Computed values

We ran DFT-PBE on Ba2LaCu3O7 in Pmmm (-3% uniaxial strain along [001], other dimensions held) and found that its strain-induced change in total energy is 6.871 meV per atom and its uniaxial stress (tension positive) is -5.127 GPa. We ran EAM (force field) on Fe4Co3Ni in P4/mmm (+1% uniaxial strain along [110]) and found that its strain-induced change in total energy is 0.214 meV per atom and its uniaxial stress (tension positive) is 0.602 GPa. We ran DFT (r2SCAN) on the sodium lanthanum yttrium oxide Na2LaYO4 in C2/m (uniaxial strain ε = -2% along [100]) and found that its strain-induced change in total energy is 1.756 meV per atom and its uniaxial stress (tension positive) is -1.867 GPa. When the indium gallium aluminum oxide InGaAl2O6 in Cm ((100) in-plane biaxial strain of +3%) is calculated with DFT-PBE, the strain-induced change in total energy is 14.84 meV per atom and the average of the two in-plane principal stresses (tension taken as positive) is 7.064 GPa. We ran SevenNet-0 (machine-learned potential) on the strontium lead tin oxide SrPbSn2O6 in I-42m (-1.5% uniaxial deformation along [110], cell otherwise fixed) and found that its strain-induced change in total energy is 2.315 meV per atom and its uniaxial stress (tension positive) is -3.612 GPa. When intermetallic Au7Cu in C2/m ((100) in-plane biaxial strain of +3%) is calculated with EAM (force field), the strain-induced change in total energy is 12.27 meV per atom and the average of the two in-plane principal stresses (tension taken as positive) is 4.344 GPa. We ran PBE+rVV10L on wurtzite ZnSe in P6_3mc (+2% (0001) biaxial strain, out-of-plane dimension fixed) (remark: doubtful: it includes the strain energy of another functional's geometry) and found that its strain-induced change in total energy is -6.218 meV per atom. We ran PET-OMat-S (machine-learned potential) on the cobalt platinum nickel germanide CoPt2NiGe4 in Pm (+1.6% uniaxial deformation along [100], cell otherwise fixed) and found that its strain-induced change in total energy is 2.603 meV per atom and its uniaxial stress (tension positive) is 3.370 GPa. When GaAlNAs in P3m1 (+2% (0001) biaxial strain, out-of-plane dimension fixed) is calculated with SevenNet-l3i5 (machine-learned potential), the strain-induced change in total energy is 6.886 meV per atom and the average of the two in-plane principal stresses (tension taken as positive) is 3.143 GPa. We ran MACE-MPA-0 (machine-learned potential) on β-MnO2 in P42/mnm (+2% uniaxial strain along [001], other dimensions held) and found that its strain-induced change in total energy is 3.947 meV per atom and its uniaxial stress (tension positive) is 6.308 GPa. When MgCdZnO3 in P3m1 (+0.5% biaxial strain in the (0001) plane) is calculated with MACE-MPA-0 (machine-learned potential), the strain-induced change in total energy is 0.300 meV per atom and the average of the two in-plane principal stresses (tension taken as positive) is 0.694 GPa. We ran MACE-MPA-0 (machine-learned potential) on orthorhombic tridymite (SiO2) in C222_1 ((001) in-plane biaxial strain of -2%) and found that its strain-induced change in total energy is 2.463 meV per atom and its average of the two in-plane principal stresses (tension taken as positive) is -1.329 GPa.